Task: estimate the r2SCAN on HSE06 geometries result for Ti-site Ni in rutile (TiO2) (charge +1, spin 1/2, about C1 symmetry, nucleus: Ti with 6 O at 1.80 to 2.19 Å, 2.19 Å from the atom with the most spin) (remark: not checked against measurements; this charge is never the stable one; the ground state is unsure).
Answer: quadrupole coupling eQVzz/h of ⁴⁷Ti 31.7 MHz

Task: estimate the DD-PBE0 on HSE06 geometries result for Ti-site Os in tetragonal SrTiO3 (I4/mcm) (charge +3, spin 1/2, about C1 symmetry, nucleus: Ti with 6 O at 1.86 to 2.11 Å, 4.0 Å from the atom with the most spin, mean of 2 alike) (remark: not checked against measurements; some of the distortion may be the host's own).
Answer: quadrupole coupling eQVzz/h of ⁴⁷Ti 21.0 MHz

Q: What does DD-PBE0 on HSE06 geometries give for an Al–Ti defect pair (Al_Hf–Ti_Hf) in HfZrO4 (Pc) (polar orthorhombic phase, Hf and Zr in alternate (001) planes, charge -2, spin 1/2, about C1 symmetry, nucleus: Ti with 6 O at 1.98 to 2.19 Å, part of the defect and with the most spin) (remark: not checked against measurements)?
A: The quadrupole coupling eQVzz/h of ⁴⁷Ti is 44.0 MHz.

Task: estimate the r2SCAN on HSE06 geometries result for a Cl–Ti defect pair (Cl_C–Ti_Si) in 4H-SiC (4H polytype, charge +1, spin 1, on the quasi-cubic site of C and the quasi-cubic site of Si, about Cs symmetry, nucleus: Ti with 4 C at 1.96 to 2.38 Å, 1 Cl at 2.41 Å and 1 Si at 2.63 Å, part of the defect and with the most spin) (remark: not checked against measurements; the ground state is unsure).
Answer: quadrupole coupling eQVzz/h of ⁴⁷Ti 51.8 MHz